{"compound": "clean 4H-SiC (11-20)", "system": "C atom (bonded to 3 H and C; one of 2 alike) of intact adsorbed acetylacetone (enol), 0.93 nm⁻² coverage", "method": "r²SCAN+rVV10", "remark": "at best metastable, as a reacted form is lower", "C-H bond length (min) [Å]": 1.08, "maximum C–H bond length [Å]": 1.09, "d(C–C) [Å]": 1.53, "perpendicular height above the outermost heavy atom of the adsorbate-free substrate [Å]": 2.5}
{"compound": "reaction Hf(NH2)CpCl3* → Hf(NH2)CpCl2* + Cl* on Hf/N-terminated HfN(100)", "method": "rev-vdW-DF2", "Hf-Cl bond length in the transition state (breaking bond) [Å]": 3.18, "rigid-slab imaginary frequency at the first-order saddle point, given as a positive number [cm-1]": 84, "Bader charge on the adsorbate in the transition state (net) [e]": -1.21, "ΔE_ZPE‡ for the forward reaction [eV]": 0.00}
{"compound": "α-cristobalite SiO2 (101) with silanol number α_OH = 4.9 nm⁻² (single silanols)", "system": "surface O atom (bonded to Si, and to W of the adsorbate; 0.3 Å below the adsorbate-free surface's top heavy atom) beside the adsorbed product of the step O-WCl4* + NH3 → O-WCl3(NH2)* + HCl (earlier: WCl5 binds at O-H and loses Cl as HCl), 0.61 nm⁻² coverage", "method": "r²SCAN on r²SCAN+rVV10 geometries", "remark": "the product may have lower forms", "O Bader charge (ground state) [e]": -1.35, "Q_Bader of O (final state, incl. core-hole charge) [e]": -0.82}
{"compound": "HCl(ads) → Cl(ads) + H(ads) on PtSi(011) (Si termination, axes b < a < c) with 7.6 Pt nm⁻² preadsorbed", "system": "slab area 1.58 × 10⁻¹⁴ cm² per cell", "method": "optB88-vdW//rev-vdW-DF2", "remark": "the same calculation in rev-vdW-DF2 missed its lab check on clean surfaces' barriers; the layer has a lower arrangement that the search missed; the saddle has no imaginary mode on a rigid slab; it binds differently on the clean surface", "transition-state destabilization relative to the clean surface, both energies referenced to the gas (positive = less stable) [eV]": -0.29}
{"compound": "the aqueous cleavage of the Si-H bond of SiH(SiH3)2-H (a cluster model of silicon) by OH⁻ with N(CH3)4⁺", "system": "3 further explicit waters, etchant at 1 mol/L, its parts already together, associative path", "method": "PBE0-D3(BJ)/SMD//B3LYP-D4", "remark": "this method missed its lab check; rough, as its top isn't a saddle", "log10 of the Eyring rate constant per bond (s⁻¹) at 25 °C and 1 M preassociated etchant": 0.4}
{"compound": "β-Si3N4(0001) surface with 6.0 NH2/nm² and 6.0 NH/nm²", "system": "reaction N-SiH(NMe2)2* + NH2 → N-SiH(NH2)(NMe2)* + NMe2 (ligand's substitution by a radical; following N-H* + SiH(NMe2)3 → N-SiH(NMe2)2* + HNMe2; the grafted Si is bonded to one NH of the surface), slab model with a 1.50 nm² lateral cell", "method": "HSE06-D3(BJ)//r²SCAN+rVV10", "remark": "not checked against measurements; a barrierless path may exist", "energy of the transition state above the separated reactants [eV]": 0.03, "energy barrier of the reverse surface reaction, from adsorbed products [eV]": 1.02}
{"compound": "HCOOH on PF3/Rh(111) at a precoverage of 3.0 PF3/nm²", "system": "slab area 1.01 × 10⁻¹⁴ cm² per cell", "method": "RPBE//rev-vdW-DF2", "remark": "the same calculation in rev-vdW-DF2 missed its lab check on clean surfaces", "chemisorption or physisorption energy (negative if bound) [eV]": -0.02}
{"compound": "amorphous Si40O70 cell representing SiOₓ at x = 1.75", "system": "reaction Si-Si + HBr → Si-Br + H-Si of one molecule with one Si-Si bond, one 2.3-Å bond chosen because its product lies low, the Si under attack bonded to 3 O and 1 Si, the departing Si to 3 O and 1 Si at 110°, 110° and 111° to that bond", "method": "r²SCAN+rVV10", "remark": "the glass is a bond-switching model; other bonds change too", "ΔZPE‡ relative to the separated gas molecule and glass host [eV]": 0.01}
{"compound": "clean Ru(0001)", "system": "band of the antisymmetric N-C stretch of CH3 bonded to N (mixed with the rock of CH3 bonded to N; one mode per cell) at the reacting site before the step NMe2* → NMe* + CH3* (earlier: NMe2 is adsorbed alone), computational cell 1.0 nm² in area", "method": "r²SCAN+rVV10", "remark": "not checked against measurements", "surface-normal component of the infrared intensity per cell [km/mol]": 0.0}
{"compound": "HfZrO4", "space_group": "Pc", "system": "Al on Hf's site next to Y on Zr's site, polar orthorhombic phase, Hf and Zr in alternate (001) planes, charge -1, spin 1/2, about C1 symmetry, nucleus: Hf with 7 O at 2.03 to 2.28 Å, 4.63 Å from the atom with the most spin", "method": "r²SCAN on HSE06 geometries", "remark": "this charge is never the stable one", "Voronoi atomic spin population ρ [electrons]": 0.001}
{"compound": "substitutional N on an O site with added H near the amorphous HfO2/amorphous In3GaZn2O8 interface", "system": "a-In3GaZn2O8 side of interface 1, d = 2.6 Å", "method": "TASK", "remark": "one site in one model; shallow levels aren't counted; the passivant doesn't stay bonded at the defect; a nearby site is lower; a lower state of another sort isn't counted; includes a wider rearrangement of the stack; a more oxidized form may be more stable", "equilibrium charge state for E_F = E_VBM of a-In3GaZn2O8 [e]": 6, "thermodynamically stable charge state for E_F at the a-In3GaZn2O8 CBM [e]": 0.00}
{"compound": "GaN(10-10) (clean surface)", "system": "C atom (bonded to 3 H and O) of intact adsorbed MeOH, 1.01 nm⁻² coverage", "method": "PBEsol ΔSCF on r²SCAN+rVV10 geometries", "remark": "not checked against measurements; at best metastable, as a reacted form is lower", "C 1s core-level shift (CLS) with respect to carbon bonded to 3 H and one O in the free methanol molecule [eV]": -0.48}
{"compound": "zinc-blende gallium arsenide", "system": "As vacancy next to a Si substitutional on As, charge +2, Cs symmetry, local vibrational mode: the 3rd highest of 3, mainly a stretch of Ga-Si", "method": "r²SCAN", "vibrational frequency in the harmonic approximation [cm-1]": 343, "harmonic frequency calculated in the 64-atom host supercell with one k-point [cm-1]": 345, "harmonic frequency with the defect's ²⁸Si replaced by ³⁰Si [cm-1]": 335}
{"compound": "one H2 molecule on free-standing monolayer 1H-WS2 with a vacancy of one W and three of its S neighbours (cut from the upper face)", "system": "dissociatively chemisorbed", "method": "r²SCAN+rVV10", "remark": "the defect has reconstructed, with an atom moved to another site; one such state, which may not be the lowest", "height of its centre of mass above the sheet's mid-plane [Å]": 0.56, "in-plane distance from the molecule's centre of mass to the defect centre [Å]": 1.76, "Bader charge of the molecule's atoms together [e]": -0.67, "d_min(H_mol–W_sheet) [Å]": 1.87, "H-H distance between the molecule's formerly bonded atoms [Å]": 2.256, "largest sheet-atom displacement [Å]": 0.41}
{"compound": "reaction AlH(CH3)2* → Al(CH3)2* + H* on Al-terminated γ-TiAl(110) precovered with 3.7 CH3CH(CH3)O per nm²", "system": "slab area 1.37 × 10⁻¹⁴ cm² per cell", "method": "r²SCAN+rVV10//rev-vdW-DF2", "remark": "the same calculation in rev-vdW-DF2 missed its lab check on clean surfaces' barriers; the layer rearranges into a higher form than its reference, and a lower one may exist; the search may have missed a lower arrangement of the layer; the barrier may be far too high, as the top wasn't joined to the reactant; any barrier to entering the layer is left out; no saddle, as the path falls straight to the products; the slab's lower magnetic state isn't used; further bonds break past the saddle", "E_max of the proposed path vs. gas-phase reactant [eV]": -1.14}
{"compound": "rupture by HF in an aqueous medium of the silicon-silicon bond in the SiF3-Si(SiH3)2GeH3 cluster used to model SiGe", "system": "with 3 extra explicit water molecules and 1 M etchant, via an associative route", "method": "ωB97M-V/SMD//B3LYP-D4", "remark": "this method missed its lab check", "ΔE_elec of the reactant complex vs. separated reactants [kJ/mol]": -26.7, "ΔE_el(separated reactants → TS1, Si–F formation + H transfer) [kJ/mol]": -26.8, "electronic energy of adduct IM1 with respect to the separated reactants [kJ/mol]": -61.6, "electronic energy at the second saddle point (forming Si···O bond) with the separated reactants taken as zero [kJ/mol]": -22.3, "electronic energy of the second intermediate (adduct) relative to the isolated reactants [kJ/mol]": -38.5, "electronic energy of the third transition state relative to the separated reactants (Si-Si breaks and H transfer) [kJ/mol]": 15.6}
{"compound": "perovskite PbTiO3 with 1 Ti replaced by Zr in a supercell of 8 formula units", "system": "cell relaxed at zero pressure", "method": "r²SCAN+rVV10", "remark": "not checked against measurements; functionals give different forms of the perovskite cell", "energy with respect to 0.875 PbTiO3 + 0.125 PbZrO3 in their perovskite phases [meV per formula unit]": 23.3}
{"compound": "zinc segregated at the Ru(0001)∥O-terminated α-quartz SiO2(0001) coincidence interface", "system": "solute in place of Ru, 0.2 Å away from the interface plane, areal density one solute per 0.82 nm², 13:4 cell matching, rotation angle 13.9°, SiO2 in-plane strains of -0.9% and -0.9%", "method": "r²SCAN", "remark": "not checked against measurements; an idealized interface, with no sites tried inside the SiO2; may depend strongly on the coverage", "ΔE_seg (bulk Ru substitutional reference, negative = exothermic segregation) [eV]": -1.03}
{"compound": "a-InGaZnO4 model prepared by cooling at 270 K/ps", "system": "Zn atom (with a share of the trapped electrons; neighbours O at 1.91, 1.94 and 2.07 Å; nearest metal In at 2.66 Å; 1.99 Å from the defect) at an O vacancy with one H 3.5 Å away (charge -1; as H on metal; the missing O was bonded to 1 In and 3 Zn; the metals nearest to the vacant site are In at 1.6 Å, In at 1.8 Å, Zn at 2.0 Å, Zn at 3.6 Å and In at 3.9 Å)", "method": "r²SCAN", "remark": "such values missed their lab check; a learned potential made the glass; metals trap two of the electrons, and in HSE06 such forms are almost never as stable as charge +1; includes a lasting rearrangement of the glass; the sign means little, as η is near 1", "nuclear quadrupole coupling constant C_Q of ⁶⁷Zn [MHz]": 15.9, "EFG asymmetry parameter η": 1}
{"compound": "interstitial O in amorphous In-Ga-Zn oxide (In:Ga:Zn = 4:2:3)", "system": "at a site where it rests at charge 0 as a peroxide ion, with O bonded to Zn at 1.91 Å, In at 2.18 Å, and O bonded to In at 2.22 Å, In at 2.28 Å, In at 2.31 Å", "method": "r²SCAN", "remark": "a learned potential made the glass; not checked against measurements, and a related check on crystals missed; a single hole may be bound too weakly; one site in one model; a lower form of another sort isn't counted; the holes would rather be in the valence band", "transition level ε(1-/2-) measured down from the CBM [eV]": 1.02, "transition level ε(1-/2-) measured from the VBM [eV]": -0.01}
{"compound": "monolayer CuBiP2S6 with a CuInP2S6-type structure", "system": "antipolar stripe order, every second row of cells reversed, lattice of the polar phase", "method": "PBEsol", "remark": "not checked against measurements", "energy difference ΔE vs. the polar structure [meV per 10-atom cell]": 6.8}
{"compound": "CHNH(a) → CNH(a) + H(a) on the Al-terminated (100) face of NiAl", "method": "optB88-vdW//rev-vdW-DF2", "remark": "the same calculation in rev-vdW-DF2 missed its lab check", "activation energy (E_a) relative to the adsorbed reactant state [eV]": 1.79}
{"compound": "hydroxylated (0001)-oriented wurtzite ZnO surface with 5.6 × 10¹⁴ bridging OH/cm²", "system": "band of the O-H stretch of weakly hydrogen-bonded OH bonded to three Zn (one mode per cell) at the reacting site after the step O-H* + MoO2Cl2 → O-MoO2Cl* + HCl, computational cell 1.1 nm² in area", "method": "PBEsol", "remark": "not checked against measurements; the slab has an unscreened polarization field; the product may have lower forms", "surface-normal component of the infrared intensity per cell [km/mol]": 11}
{"compound": "NO adsorbed on hydroxylated β-Ga2O3(010), with 5.8 terminal OH and 5.8 bridging OH per nm²", "system": "coverage 0.73 per nm², intact", "method": "HSE06-D3//r²SCAN+rVV10", "remark": "not checked against measurements", "E_slab+ads − E_slab − E_ads,free [eV]": -0.22}